DFT results

| Formula | Space group | Method | Result |
|---|---|---|---|
| PuReB2 | Pnma | DFT (r2SCAN) | mean Bader charge on plutonium atoms 1.31 e; mean Bader charge on rhenium atoms -0.01 e; mean Bader charge on boron atoms -0.65 e |
| NbNi4Al3 | R-3m | DFT (r2SCAN) | mean Bader charge on niobium atoms 1.12 e; mean Bader charge on nickel atoms -1.58 e; mean Bader charge on aluminum atoms 1.73 e |
| Mo2Si4O7(PO4)4 | P-1 | r2SCAN+U | mean Bader charge on molybdenum atoms 2.73 e; mean Bader charge on silicon atoms 3.38 e; mean Bader charge on phosphorus atoms 3.92 e; mean Bader charge on oxygen atoms -1.51 e |
| Ba6AgAu3 | P21/m | DFT (r2SCAN) | mean Bader charge on barium atoms 1.07 e; mean Bader charge on silver atoms -1.44 e; mean Bader charge on gold atoms -1.65 e |
| Tl2PrSmS4 | P2/m | r2SCAN+rVV10 | mean Bader charge on thallium atoms 0.61 e; mean Bader charge on praseodymium atoms 1.95 e; mean Bader charge on samarium atoms 1.94 e; mean Bader charge on sulfur atoms -1.28 e |
| UCu4Au | F-43m | DFT (r2SCAN) | mean Bader charge on uranium atoms 1.52 e; mean Bader charge on copper atoms -0.17 e; mean Bader charge on gold atoms -0.85 e |
| K3Na3CoBr8 | R-3m | r2SCAN+U+rVV10 | mean Bader charge on potassium atoms 0.83 e; mean Bader charge on sodium atoms 0.88 e; mean Bader charge on cobalt atoms 1.17 e; mean Bader charge on bromine atoms -0.79 e |
| Ca5Au5Zn2 | C2/m | DFT (r2SCAN) | mean Bader charge on calcium atoms 1.41 e; mean Bader charge on gold atoms -1.36 e; mean Bader charge on zinc atoms -0.12 e |
| TaCoPd2 | Amm2 | DFT (r2SCAN) | mean Bader charge on tantalum atoms 1.48 e; mean Bader charge on cobalt atoms -0.13 e; mean Bader charge on palladium atoms -0.67 e |
| Nb5AlP2 | I4/mcm | DFT (r2SCAN) | mean Bader charge on niobium atoms 0.68 e; mean Bader charge on aluminum atoms -0.47 e; mean Bader charge on phosphorus atoms -1.47 e |
| In8As | I4/mmm | DFT (r2SCAN) | mean Bader charge on indium atoms 0.10 e; mean Bader charge on arsenic atoms -0.77 e |
| FeSnF4 | C2/c | r2SCAN+U | mean Bader charge on iron atoms 1.61 e; mean Bader charge on tin atoms 1.62 e; mean Bader charge on fluorine atoms -0.81 e |
| C14H20N2O2S | P21 | r2SCAN+rVV10 | mean Bader charge on carbon atoms 0.03 e; mean Bader charge on hydrogen atoms 0.09 e; mean Bader charge on oxygen atoms -1.39 e; mean Bader charge on nitrogen atoms -1.31 e; mean Bader charge on sulfur atoms 3.20 e |
| Rb2Li2PaSe4 | C2/m | r2SCAN+rVV10 | mean Bader charge on rubidium atoms 0.80 e; mean Bader charge on lithium atoms 0.87 e; mean Bader charge on protactinium atoms 2.10 e; mean Bader charge on selenium atoms -1.36 e |
| Sc5In2Ga2 | Cmce | DFT (r2SCAN) | mean Bader charge on scandium atoms 1.43 e; mean Bader charge on indium atoms -1.59 e; mean Bader charge on gallium atoms -1.99 e |
| Zr4AuZn | P4/mmm | DFT (r2SCAN) | mean Bader charge on gold atoms -1.53 e; mean Bader charge on zinc atoms -1.21 e |
| MgPd6In5 | Cmmm | DFT (r2SCAN) | mean Bader charge on magnesium atoms 1.61 e; mean Bader charge on palladium atoms -0.75 e; mean Bader charge on indium atoms 0.58 e |
| W2O4(PO4) | P212121 | r2SCAN+U | mean Bader charge on tungsten atoms 3.16 e; mean Bader charge on phosphorus atoms 3.93 e; mean Bader charge on oxygen atoms -1.28 e |
| Pd6Ag5Te | Immm | DFT (r2SCAN) | mean Bader charge on palladium atoms -0.15 e; mean Bader charge on silver atoms 0.10 e; mean Bader charge on tellurium atoms 0.40 e |
| La4SiSb2 | I-42d | r2SCAN+rVV10 | mean Bader charge on lanthanum atoms 1.33 e; mean Bader charge on silicon atoms -1.94 e; mean Bader charge on antimony atoms -1.70 e |
| Zr3Cu4Si4 | Immm | DFT (r2SCAN) | mean Bader charge on zirconium atoms 1.62 e; mean Bader charge on copper atoms -0.68 e; mean Bader charge on silicon atoms -0.54 e |
| cubic potassium hexafluoroaluminate | - | DFT (r2SCAN) | mean Bader charge on potassium atoms 0.90 e; mean Bader charge on aluminum atoms 2.63 e; mean Bader charge on fluorine atoms -0.89 e |
| Ba2YInS5 | Cmc21 | r2SCAN+rVV10 | mean Bader charge on barium atoms 1.49 e; mean Bader charge on yttrium atoms 2.02 e; mean Bader charge on indium atoms 1.30 e; mean Bader charge on sulfur atoms -1.26 e |
| AgInHfS3 | Cmcm | DFT (r2SCAN) | mean Bader charge on silver atoms 0.23 e; mean Bader charge on indium atoms 0.86 e; mean Bader charge on hafnium atoms 2.25 e; mean Bader charge on sulfur atoms -1.12 e |